bare Mo(110), triisobutylaluminium adsorbed, 1.54 nm² cell
functional: r²SCAN+rVV10
shortest distance from the molecule's C to the surface's Mo: 2.59 Å
elongation of the molecule's most stretched C-H bond on adsorption: 4 %